First-principles data

wet-etch step in which aqueous HF2⁻ breaks the Si-H bond of the silicon model cluster SiH(SiH3)2-H, +1 explicit H2O, [etchant] = 1 M, associative route; r2SCAN-D4/SMD//B3LYP-D4 (remark: this method missed its lab check; the change with temperature is unreliable; rough, as its top isn't a saddle; with so few waters the barrier may be far off); common logarithm of the transition-state theory (TST) rate per bond per second in 1 molar etchant at 80 °C 1.0
ordered Hf0.5Zr0.5O2 [Pc], complex formed by oxygen-site fluorine and hafnium-site lanthanum, polar orthorhombic phase, Hf and Zr in alternate (001) planes, charge +1, spin 1/2, on the O site with 1 Hf and 2 Zr at a mean 2.11 Å, about C1 symmetry, nucleus: Zr with 7 O at 2.01 to 2.35 Å, 2.11 Å from the atom with the most spin; r2SCAN on HSE06 geometries (remark: a lower, rearranged state exists; the isotropic part lacks core polarization; in a test radical the isotropic part was over 25% off the all-electron value); ⁹¹Zr dipolar hyperfine term T (A∥ = a_iso + 2T) 0.79 MHz
RuAl [Pm-3m], cleavage fracture on a (110) plane decorated with Si_Ru substitutional defects, areal density of Si 1.99 per nm² (1 every 4 planar primitive cells), neutral cell, cut across a 2.11 Å interlayer gap, mixed Ru/Al termination on each face; r2SCAN meta-GGA (remark: r2SCAN probably overstates the clean faces' magnetism); max. atomic magnetic moment (rigid opening displacement δ = 0.54 Å) 0.17 Bohr magnetons; max. atomic magnetic moment (rigid opening displacement δ = 0.65 Å) 0.25 Bohr magnetons; max. atomic magnetic moment (rigid opening displacement δ = 0.9 Å) 0.35 Bohr magnetons; max. atomic magnetic moment (rigid opening displacement δ = 1.4 Å) 0.43 Bohr magnetons; max. atomic magnetic moment (rigid opening displacement δ = 2.2 Å) 0.43 Bohr magnetons; largest site magnetic moment with the two halves moved rigidly far apart 0.41 Bohr magnetons
V_O in a-In-Zn-O (In:Zn = 1:3), average of all samples; HSE06 + transition-state theory with r2SCAN prefactors (remark: a learned potential made the glass; not checked against measurements); lg(D / cm² s⁻¹) at 100 °C, Fermi level at EC, with trapping at charge 0 -19.5; lg(D / cm² s⁻¹) at 200 °C, Fermi level at EC, with trapping at charge 0 -15.6; lg(D / cm² s⁻¹) at 300 °C, Fermi level at EC, with trapping at charge 0 -13.1; lg(D / cm² s⁻¹) at 400 °C, Fermi level at EC, with trapping at charge 0 -11.4